Calculated properties

DFT-HSE06 run on HfZrO4 in Pc, Mg on Hf's site next to Ta on Hf's site, polar orthorhombic phase, Hf and Zr in alternate (001) planes, charge -2, spin 1/2, about C1 symmetry, nucleus: Ta with 7 O at 2.01 to 2.31 Å, part of the defect and with the most spin (remark: transition-metal guests' couplings missed their lab check; the orbital term is left out, and may be large; the isotropic part lacks core polarization; in a test radical the isotropic part was over 25% off the all-electron value) finished: dipolar hyperfine coupling constant of ¹⁸¹Ta (T in A∥ = a_iso + 2T) = -75.3 MHz
PBEsol on HSE06 geometries run on monoclinic HfO2 in P21/c, Al on Hf's site next to Ta on Hf's site, charge -1, spin 1/2, about C1 symmetry, nucleus: Ta with 7 O at 2.02 to 2.23 Å, part of the defect and with the most spin (remark: transition-metal guests' couplings missed their lab check; the orbital term is left out, and may be large; the isotropic part lacks core polarization) finished: dipolar hyperfine coupling constant of ¹⁸¹Ta (T in A∥ = a_iso + 2T) = 67.0 MHz